Formula & Symmetry & Theory & Result & observed \\
\hline
perovskite KZnF3 & Pm-3m & r2SCAN+rVV10 & ρ 4.11 g/cm3; decomposition energy (negative if stable) -25 meV per atom; cohesive energy (E_coh) 3.93 eV per atom & density = 4.02 g/cm³ (perovskite) \\
BaSrTaSbO6 & R3 & r2SCAN+rVV10 & ρ 6.46 g/cm3; decomposition energy (negative if stable) 129 meV per atom; cohesive energy (E_coh) 6.03 eV per atom & - \\
lithium copper hafnium sulfide (LiCuHfS3) & Cmc21 & r²SCAN & ρ 5.12 g/cm3; decomposition energy (negative if stable) 9 meV per atom; cohesive energy (E_coh) 4.82 eV per atom & - \\
Hf2ReOs & Fm-3m & PBEsol & ρ 18.05 g/cm3; Fermi-level density of states 0.77 per eV per atom & - \\
LiF & P63mc & r²SCAN & ρ 2.18 g/cm3; decomposition energy (negative if stable) 39 meV per atom; cohesive energy (E_coh) 4.36 eV per atom & LiF (Fm-3m): density = 2.635 g/cm³ (298 K), cohesive energy = 4.4 eV per atom \\
potassium Kurrol's salt (KPO3) & P21/c & r²SCAN & ρ 2.42 g/cm3; decomposition energy (negative if stable) -76 meV per atom; cohesive energy (E_coh) 5.00 eV per atom & KPO3 (phase not stated): density = 2.393 g/cm³ \\
Sr2CdBr2Cl4 & C2 & r2SCAN+D3 & ρ 3.68 g/cm3; decomposition energy (negative if stable) 107 meV per atom & - \\
lithium iron niobium oxide (LiFe2NbO6) & R-3 & r2SCAN+U & ρ 4.49 g/cm3 & - \\